Calculated properties

Within LDA, ordered Sn0.125Si0.375Ge0.5 (space group R3m) ((10-10) biaxial strain, ε = -1.2%) is found to have a cell parameter a of 3.996 Å, a cell length c of 38.74 Å, a mass density of 4.635 g/cm^3, a mean nearest-neighbour distance of 2.387 Å, a smallest first-neighbour distance of silicon of 2.346 Å and a longest Si–neighbour distance in the first coordination sphere of 2.420 Å.
Mn2OTe (space group Pmm2) was studied in PBEsol, where its mass density equals 6.203 g/cm^3, its mean nearest-neighbour distance equals 2.120 Å, its cell parameter a equals 3.722 Å, its lattice constant b equals 3.724 Å, its cell length c equals 4.895 Å and its mean Te-site bond distance (CN = 4) equals 2.656 Å.